First-principles data

Within DFT-HSE06, triclinic KSr<sub>2</sub>Si<sub>4</sub>O<sub>10</sub>F [#2] is found to have a calculated E<sub>gap</sub> of 6.61 eV.
orthorhombic Sn<sub>7</sub>SbO<sub>16</sub> [#71] was studied in r²SCANh, where its calculated E<sub>gap</sub> equals 0.00 eV.
Within DFT-r2SCAN, tetragonal Ti<sub>2</sub>Mn [#139] is found to have a calculated E<sub>gap</sub> of 0.00 eV.
Within HSE06+D3, monoclinic Pb<sub>7</sub>BeTi<sub>12</sub>O<sub>32</sub> [#8] is found to have a calculated E<sub>gap</sub> of 2.89 eV.
Within DFT-HSE06, orthorhombic NaAgTe [#62] is found to have a calculated E<sub>gap</sub> of 1.25 eV.
Within DFT-HSE06, tetragonal Rb<sub>2</sub>PdF<sub>5</sub> [#123] is found to have a calculated E<sub>gap</sub> of 2.96 eV.
Sr15CaNb8O24N8 [Cm] was studied in DFT-HSE06, where its calculated E<sub>gap</sub> equals 1.51 eV.
tetragonal ordered Mg<sub>0.5</sub>Cd<sub>0.25</sub>Zn<sub>0.25</sub>S [#121] was studied in DD-RSH-CAM with spin-orbit coupling, where its calculated E<sub>gap</sub> equals 4.31 eV.